First-principles data

At the optB88-vdW level, tetragonal Au3Y2Ca (110) (P4/mmm, no. 123) (10.1 Å thick) (remark: doubtful: it includes the strain energy of another functional's geometry) shows a surface energy σ of 1.02 J/m^2.
At the GGA-PBEsol level, a (010)-cut slab of IrTi (approximately 8 Å in thickness, {110}-oriented in the parent tetragonal frame, cobalt in place of the outermost iridium) shows an average nearest-neighbor distance of 2.527 angstrom, a separation of the outermost nuclei along the surface normal of 6.159 angstrom and a nearest-neighbour distance from a substitution site to the rest of the slab of 2.395 angstrom.
At the rMS-RPBEl level, iridium-site palladium (next to 12 Ir) in hexagonal CoIr3 (P-6m2, no. 187) (1 out of 27) (remark: doubtful: it includes the strain energy of another functional's geometry) shows a substitution energy of 0.31 eV.
At the HSE level, triclinic Mo2W2Ta3 (010) (P-1, no. 2) (11.9 Å thick) (remark: doubtful: it includes the strain energy of another functional's geometry) shows a surface energy σ of 3.54 J/m^2.
According to GGA-PBEsol, the (010) surface of Hf3ZrC2N2 (C2/m) (6.5 Å film) has a surface energy σ of 3.40 J/m^2.
At the DFT-LDA level, monoclinic VAgLi2S3Se (Cm, no. 8) shows a CBM effective mass of 2.31 m₀.
At the mBEEF level, aluminum-site silicon (14-fold site) in monoclinic Al8Cr4La (C2/m, no. 12) (1 out of 16) (remark: doubtful: it includes the strain energy of another functional's geometry) shows a substitution energy of 0.13 eV.
When BiNbO4 (phase not stated) is measured, the band gap is 3.5 eV. According to HISS+SOC, BiNbO4 (C2/c) has a theoretical VBM–CBM gap of 4.00 eV.
At the r²SCAN level, hexagonal AgLiC2 (11-20) (P-6m2, no. 187) (3.8 Å thick) shows an ionization potential of 6.47 eV.
According to HSE, rhombohedral Al4Ga3P6As (R3m, no. 160) has a theoretical largest gap near EF of 1.782 eV and a theoretical HOMO-LUMO energy gap ΔEHL of 1.782 eV.
According to DD-r²SCANH, a neutral vacant magnesium site (site 1 of 3) in trigonal CdMgS2 (P3m1, no. 156) (48-atom supercell) has a theoretical largest gap near EF of 1.790 eV, a theoretical HOMO-LUMO energy gap ΔEHL of 1.471 eV, a total spin magnetic moment of the cell of 2 Bohr magnetons and a maximum site-projected spin moment of 0.410 Bohr magnetons.
According to GGA-PBEsol, monoclinic Al2Ga3N2Sb3 (Cm, no. 8) has a theoretical VBM–CBM gap of 0.00 eV.
According to PBEsol+DMFT, orthorhombic Ga3Mn2Ti (100) (Cmmm, no. 65) (7.6 Å thick) has a maximum dynamically screened moment of a d shell in the paramagnetic state of 3.162 Bohr magnetons and a largest equal-time local magnetic moment of any d shell of 3.397 Bohr magnetons.
At the DFT-LDA level, iron-site palladium (15-fold site) in η-Fe5Si3 (1 out of 20) shows a density of electronic states g(E) within roughly 0.4 eV on either side of the Fermi level of 0.903 states/eV per atom, a spin polarization near the Fermi level of -44.21 %, a total spin magnetic moment of the cell of 29.04 Bohr magnetons and a maximum site-projected spin moment of 1.866 Bohr magnetons.
According to HSE, trigonal Bi2UO6 (P-3m1, no. 164) has a volume per atom of 13.7 Å3/atom.
According to r²SCAN+D3(BJ), Mg6Cd15SbTe20 (Cm) (remark: doubtful: the moment doesn't fit the electron count, so bands are partly filled on this k-mesh) has a maximum site-projected spin moment of 0.123 Bohr magnetons.